r2SCAN predicts that cubic Sc4Co7Ge6 (scandium cobalt germanide) (Im-3m, #229) (+1.6% uniaxial strain along [111]) has a mean density of states in a window of roughly ±0.4 eV centred on E_F of 0.552 states/eV per atom, a strain energy E_s of 2.897 meV/atom and a longitudinal stress in uniaxial tension (+) or compression (−) of 4.137 GPa. PBE0@PBE predicts that monoclinic ZnSiO3 (C2/m, #12) (+2% uniaxial strain along [010]) has a calculated band gap E_g of 5.28 eV. SevenNet-l3i5 (machine-learned potential) gives hexagonal Ni4MgSi (nickel magnesium silicide) (P-6m2, #187) a heat of formation of -0.31 eV atom⁻¹. r2SCAN predicts that NbSi2C3 (P3m1) (-3.6% biaxial strain in the (11-20) plane) has a lattice parameter a of 3.100 Å, a c-axis length of 15.53 Å, a theoretical density of 4.624 g/cm^3, an average nearest-neighbour interatomic distance of 1.886 Å, a shortest C–neighbor distance in the first coordination shell of 1.844 Å and a longest C bond length in the first coordination shell of 2.106 Å. PBE gives tetragonal Ba4PbSn5O15 (barium lead tin oxide) (P4/mmm, #123) (+2% biaxial strain in the (001) plane) a strain along the (001) plane normal of -1.158 %. PBEsol gives monoclinic ScAl3O6 (scandium aluminum oxide) (Cm, #8) an electron effective mass m* of 0.39 m₀. PET-OMAD-S (machine-learned potential) gives InGa2Al2Sb5 (Cm) a lowest Γ-point phonon frequency excluding acoustic modes (imaginary reported as negative) of 40.53 1/cm. PBE+D3(BJ) gives TaReSe4 (P-6m2) (at 1.5 GPa) a mean atomic volume of 19.7 Å^3/atom.